## CdSO₄ (Cmcm, No. 63), (110) facet, top layer O, then S and 2 O
DFT-r2SCAN results
calculated Eg,surf: 2.71 eV

## Cr2TiTe6 (C2/m), (40-1) surface, ending in Te over Te, Cr, Te and Ti
r²SCAN+rVV10 results
surface formation energy: 0.41 J/m²